ZrAg$_{5}$ (P4/mmm); LDA; volume 17 Å^3/atom
TiCo (Pm-3m), -3.6% uniaxial strain along [111], other dimensions held; PBEsol (remark: doubtful); largest single-site spin moment (m$_{max}$) 0.594 μ_B; E(ε) − E(0) 16.56 meV/atom
NbCo$_{3}$ (Fm$\bar{3}$m), in the NbCu$_{3}$ lattice; PBEsol; largest single-site spin moment (m$_{max}$) 1.600 μ_B
BaAl$_{2}$TiO$_{6}$ (P4/mmm); TASK; theoretical minimum direct energy gap 1.125 eV
CaMgFeGa$_{2}$ (P4/mmm); r2SCAN (remark: not the ground state; doubtful); density of states within about 0.2 eV of the Fermi energy 0.366 states/eV per atom
Mg3MnO4 (Cmmm); PBEsol (remark: not the ground state); largest single-site spin moment (m$_{max}$) 4.249 μ_B
Cu$_{2}$SiSe$_{3}$ (Cc), +2.25% equibiaxial strain in (010); r2SCAN; conduction-band effective mass 0.12 m₀
VWTiHf2N5 (Imm2); MACE-MPA-0 (machine-learned potential); lowest zone-center optical phonon frequency (negative if imaginary) -100.0 cm^-1
CrO$_{2}$Cl$_{2}$ (P2$_{1}$); r2SCAN+D3(BJ); theoretical minimum direct energy gap 2.405 eV
Mg2Hg2SSe3 (R3m), -0.75% uniaxial strain along [1-100]; r2SCAN; E(ε) − E(0) 0.212 meV/atom; uniaxial normal stress (compression negative) -0.326 GPa
silver thioarsenate (Ag$_{3}$AsS$_{4}$) (Pmn2$_{1}$), at 0.5 GPa; HSE06; first-shell As bond distance (max.) 2.186 Å; (V − V$_{0}$)/V$_{0}$ -1.014 %
AuCu2AsSe4 (P-42m); PBEsol; optical reflectance for 589 nm light 48.63 %; real part of the complex refractive index at 589 nm 2.972; optical constant k at λ = 589 nm 2.714; real part of the complex refractive index at 193 nm 1.629; optical constant k at λ = 193 nm 2.069
HgBi2 (P-3m1); HSE06 (remark: doubtful: it relaxed to a cell whose proportions differ from the given one's by over 8%); E$_{form}$ 0.0 eV/atom
Ti$_{4}$AgAl$_{5}$ (P4/mmm); OFR2 (remark: doubtful: it includes the strain energy of another functional's geometry); E$_{form}$ -0.4 eV/atom
Zr$_{2}$WRu$_{3}$Si$_{3}$ (Amm2), +1.5% equibiaxial strain in (001); r2SCAN; first-shell Si bond distance (max.) 2.797 Å; ε$_{⊥}$ (normal to the (001) plane) -1.370 %
SrBiPO6 (P312); r2SCAN; E$_{form}$ -2.0 eV/atom